DFT results

| Crystal | Case | Functional | Remark | Passivation reaction energy (negative if exothermic) exchanging atoms with hcp Mg and α-Ga (Fermi level at mid-gap of Al0.25Ga0.75N) [eV] |
|---|---|---|---|---|
| substitutional Mg at the Ga dangling-bond site (three N neighbours) near the interface between SiO2 and the polar faces of Al0.25Ga0.75N | in the Al0.25Ga0.75N layer, 0.6 Å from its metal-polar (0001) boundary with SiO2 (interface 1) | HISS | one site in one model; a hybrid's energy for a metal is a doubtful reference; not checked against measurements | -0.93 |